Computed values

Formula & Symmetry & System & Theory & Theoretical band gap [eV] \\
\hline
Mg4SSe2Te & P-4m2 & +1.6% uniaxial strain along [110] & r2SCAN0 & 3.8 \\